Q: What does r2SCAN + T-matrix give for I on C's site in C (Fd-3m) (charge +1) (remark: not checked against measurements)?
A: The ν_res for phonon scattering is 5.8 THz.

Task: estimate the r2SCAN + T-matrix result for Mg on B's site in BN (F-43m) (charge -1) (remark: not checked against measurements; the defect's scattering is probably a little low; a weak resonance can come from the cell's size).
Answer: ν_res for phonon scattering 9.2 THz

Q: What does r2SCAN + T-matrix give for Si-site Zr in beta-SiC (neutral) (remark: not checked against measurements)?
A: The ν_res for phonon scattering is 4.6 THz.

Task: estimate the HSE06 (partly with r2SCAN force constants) + T-matrix result for N-site Cl in 2H-AlN (neutral, Cl relaxed off the site) (remark: not checked against measurements; the change in the bonds probably reaches beyond the atoms calculated).
Answer: ν_res for phonon scattering 2.9 THz